AlMo(BO3)2 [R32] was studied in r2SCAN+U, where its crystallographic density Dx equals 4.42 g/cc and its decomposition energy (negative if stable) equals 17 meV per atom. Within r2SCAN, Pd2CoGe [I4/mmm] is found to have a crystallographic density Dx of 10.30 g/cc, a decomposition energy (negative if stable) of 235 meV per atom, a cohesive energy of the solid of 4.36 eV atom⁻¹ and a DOS at EF of 0.41 per eV per atom. AgPdNbO4 [Cc] was studied in r2SCAN, where its crystallographic density Dx equals 7.12 g/cc, its decomposition energy (negative if stable) equals 29 meV per atom, its cohesive energy of the solid equals 5.17 eV atom⁻¹ and its DOS at EF equals 0.06 per eV per atom. Within r2SCAN, WCu [P4/nmm] is found to have a crystallographic density Dx of 14.73 g/cc, a decomposition energy (negative if stable) of 67 meV per atom, a cohesive energy of the solid of 5.86 eV atom⁻¹ and a DOS at EF of 0.34 per eV per atom. Within r2SCANh, CrTiO4 [Cmmm] is found to have a crystallographic density Dx of 4.57 g/cc and a decomposition energy (negative if stable) of 60 meV per atom. Within r2SCAN+rVV10, Au2Sn2O3 [P21/c] is found to have a cell volume per atom of 15.0 Å³/atom. Li6Mn2O5F3 [C2/m] was studied in r2SCAN+U, where its cell volume per atom equals 8.4 Å³/atom. PdV2S4 [C2/m] was studied in r2SCAN, where its cell volume per atom equals 16.6 Å³/atom. Within rev-vdW-DF2, sulfur (S) [P3221] is found to have a net magnetic moment μ of 0.00 μB per atom. The (103) surface of AgCuZnGeTe4 [I-4] was studied in r2SCAN+rVV10, where its surface formation energy equals 0.48 J m-2. Within r2SCAN+rVV10, YBiO [P-1] is found to have a ΔHf of -2.43 eV atom⁻¹. Within r2SCAN, zinc metasilicate (ZnSiO3) [C2/c] is found to have a crystallographic density Dx of 4.38 g/cc, a decomposition energy (negative if stable) of 150 meV per atom and a cohesive energy of the solid of 5.27 eV atom⁻¹. When ZnSiO3 (ilmenite, R-3) is measured, the density is 5.253 g/cm³ (X-ray density, powder X-ray diffraction).